trigonal ordered VSnS1.5Se2.5 (space group P3m1), magnetic moments reversed on every other (10-10) plane by r2SCAN+D3(BJ) (remark: doubtful: it includes the strain energy of another functional's geometry) -> energy relative to the ferromagnetically initialized configuration 55.05 meV per V atom
tetragonal BaCa2NP (space group P4/mmm) by r²SCAN -> formation energy per atom -1.01 eV/atom
monoclinic CuGeP3Si (space group Cm), under biaxial strain of -1.5% in the (100) plane by r²SCAN -> volume 18.1 Å^3/atom
monoclinic Br3Cl2GeIK2 (space group Cm) by GGA-PBEsol -> theoretical density 3.555 g/cm^3, average nearest-neighbour interatomic distance 2.634 angstrom, lattice constant a 10.04 angstrom, unit-cell parameter b 10.90 angstrom, lattice parameter c 7.075 angstrom, β angle of the conventional unit cell 134.8 deg
monoclinic FeNiPd2 (space group P2/m), P = 8 GPa by GGA-PBEsol -> volume 12.6 Å^3/atom
tetragonal Al5Co4Cu (space group P4/mmm) by GGA-PBEsol -> formation energy per atom -0.54 eV/atom
cubic Pt7V (space group Fm-3m), P = 2 GPa by GGA-PBEsol (remark: doubtful) -> magnetic moment 0.15 μ_B/atom
rhombohedral Co3CuTaTi (space group R3m), ε_[0001] = +2.4%, uniaxial by EAM (force field) -> volume 13.2 Å^3/atom
tetragonal ordered Cs0.5K0.5CaSb (space group P4mm) by PET-OMat-S (machine-learned potential) -> bulk modulus B 18 GPa
La4TiAsTe2 (space group P2/m) by GGA-PBEsol -> magnetic moment 0.38 μ_B/atom
tetragonal ordered Tl2Cd0.5Hg0.5SiSe4 (space group P-42m), lattice fixed to that of Tl4CdHgSi2Te8 by MVS (remark: doubtful) -> extinction coefficient at 589 nm 0.177
monoclinic ordered Hf0.5Zr0.5SnS4 (space group P2/m) by SCAN+rVV10 -> volume 23.1 Å^3/atom
tetragonal Ag2NiPd9 (space group P4/mmm), lattice fixed to that of Pd9NiIn2 by GGA-PBEsol -> computed E_gap 0.00 eV
tetragonal H2Ra2S (space group I4/mmm) by r²SCAN -> harmonic average of the effective mass of holes over crystal directions 1.678 m_e, median of the energy distribution of optical transitions 6.551 eV
ZnHgSe2 (space group P-4m2) by r²SCAN (remark: doubtful: the gap is so narrow that the bands may be inverted) -> harmonic average of the effective mass of holes over crystal directions 0.087 m_e
Co5Ni3Cu2 (space group Amm2) by HSE -> magnetic moment 1.21 μ_B/atom
Co2CuSn (space group Fm-3m) by SevenNet-0 (machine-learned potential) (remark: without LO-TO splitting) -> top zone-centre optical mode 201 cm⁻¹
akimotoite (MgSiO3) (space group R-3), +3% biaxial strain in the (11-20) plane by HSE06+BSE -> reflectance at 589 nm 8.237 %, real part of the complex refractive index at 589 nm 1.805, real part of the complex refractive index at 193 nm 2.177, extinction coefficient at 193 nm 0.000; vs measured: unstrained MgSiO3 (clinoenstatite): refractive index = 1.654 (at 589 nm, single listed index)
rhombohedral CaNi2Sb2Zr (space group R3m) by revTPSS (remark: doubtful: it includes the strain energy of another functional's geometry) -> formation energy per atom -0.72 eV/atom
LuVF6 (space group Fm-3m) by r2SCAN+SOC -> magnetic moment 0.25 μ_B/atom
trigonal Ir2RuSi5Ti (space group P3m1) by r²SCAN -> formation energy per atom -0.58 eV/atom
orthorhombic Al4Cu2NiPt (space group Pmmm) by LDA (remark: doubtful: it includes the strain energy of another functional's geometry) -> relative energy E_rel (reference: P4/mmm ordering) 13.36 meV per atom
1T-stannic selenide (space group P-3m1), under biaxial strain of -0.75% in the (10-10) plane by rev-vdW-DF2 (remark: doubtful: the gap is so narrow that the bands may be inverted) -> harmonic average of the effective mass of holes over crystal directions 0.551 m_e
monoclinic NaO5PZr (space group C2/c) by GAM -> optical absorption threshold at 10 per micron 4.520 eV, reflectance at 589 nm 9.549 %, real part of the complex refractive index at 589 nm 1.894, extinction coefficient at 589 nm 0.000, real part of the complex refractive index at 193 nm 1.665, extinction coefficient at 193 nm 0.608